We ran r²SCAN on Tl3MoO3F3 in R3 and found that its net magnetization is 0.00 μB/atom.

When NaAlTe2 in I-42d, #122 is calculated with HSE06, the computed band gap is 3.09 eV.

When C14 Laves phase CaCd2 is calculated with r²SCAN, the solar-weighted absorptance of a planar surface is 28 %, the quasi-static Q_LSPR (−ε1/ε2) at 250 nm is 0.67, the power reflection coefficient at 250 nm is 49 % and the light transmittance τv of a layer of thickness 10 nm under daylight illumination is 30 %.

We ran r²SCAN on Sc2CF2 in P-3m1, #164 and found that its net magnetization is 0.00 μB/atom.

When PtSnTe in P213, #198 is calculated with r²SCAN, the V/N is 23.4 Å3/atom.

We ran r2SCAN, of the electrons alone, at long wavelengths on Tb3CuGeO7 in P63 and found that its real part of the refractive index is 2.115 and its birefringence δ is 0.047.

When CaMgGeO4 in Pnma, #62 is calculated with r²SCAN, the net magnetization is 0.00 μB/atom.

When PuCr2B6 in Immm, #71 is calculated with PBEsol, at 300 K with vibrations, the finite-temperature volume V at 300 K (DFT-PBEsol, vibrations included) is 8.94 Å3/atom.